{"formula": "a-SiO2 (4.1 OH/nm²)", "case": "reaction O-H* + Hf(MeCp)2Me2 → O-Hf(MeCp)2Me* + CH4 (Hf(MeCp)2Me2 = dimethylbis(methylcyclopentadienyl)hafnium) at a full inhibitor layer of bis(dimethylamino)dimethylsilane (bound by SiMe2(NMe2)2 + H* → SiC4H12N* + C2H7N; 2.1 per nm²), less one molecule per cell,, 1.45 nm² cell, gas at 10 Pa", "xc": "transition-state theory on r2SCAN+rVV10", "remark": "not checked against measurements; one patch of a glass that a learned potential made; the reference layer relaxed to a lower form; the slab has a lower form; with estimated vibrations", "base-10 logarithm of the per-site net rate in s⁻¹ at 150 °C, assuming no competing reactions": -3.0, "base-10 logarithm of the per-site net rate in s⁻¹ at 250 °C, assuming no competing reactions": -3.0, "base-10 logarithm of the per-site net rate in s⁻¹ at 350 °C, assuming no competing reactions": -2.9}